With DFT (LDA), we obtain for NaGeP [P3m1, no. 156] a hole conductivity effective mass (directional harmonic mean) of 0.446 mₑ, an arithmetic mean of the Voigt and Reuss shear moduli of 28.14 GPa, a Hill Young's modulus EH of 69.68 GPa, a C11 of 115.1 GPa and a C12 of 24.85 GPa.
Calculations on Sr3Sc2O5Se [P4/mmm, no. 123] with r2SCAN+D3(BJ)-ATM (remark: doubtful) yield a hole conductivity effective mass (directional harmonic mean) of 1.034 mₑ.
Calculations on CaSiO2S [P4mm, no. 99] with rMS-RPBEl (remark: doubtful) yield a hole conductivity effective mass (directional harmonic mean) of 1.186 mₑ.
Calculations on Cd2AlBiO6 [R3, no. 146] with DFT-r2SCAN (remark: doubtful) yield a hole conductivity effective mass (directional harmonic mean) of 2.429 mₑ.
Calculations on CsYCdCl6 [P312] with DFT-r2SCAN (remark: doubtful) yield a hole conductivity effective mass (directional harmonic mean) of 7.184 mₑ.
With r2SCAN+D3(BJ)-ATM, we obtain for In3GaAl2N6 [P3m1, no. 156] a hole conductivity effective mass (directional harmonic mean) of 0.503 mₑ.
With DFT-HSE06, we obtain for In5GaP2Sb4 [Cm, no. 8] (remark: doubtful: the gap is so narrow that the bands may be inverted) a hole conductivity effective mass (directional harmonic mean) of 0.060 mₑ.
Calculations on BaInAlTe4 [P4/nbm, no. 125] with DFT-r2SCAN yield a hole conductivity effective mass (directional harmonic mean) of 0.758 mₑ.